Simulation summary

α-cristobalite SiO2(101) with 4.9 single silanols per nm², band of the Si-O stretch of OH bonded to Si (mixed with the motion of the slab's own bonds; 3 modes per cell) at the reacting site after the step Ga-O-H* + HfCl4 → Ga-O-HfCl3* + HCl (earlier: GaMe3 binds at O-H and loses Me as CH4, then H2O replaces the grafted group's Me with OH, releasing CH4 (twice)), 1.6 nm² cell; PBEsol (remark: not checked against measurements; another conformer than in r2SCAN+rVV10; the product may have lower forms; rough, from few k-points); infrared band strength per cell, summed over the two in-plane axes: 270 km/mol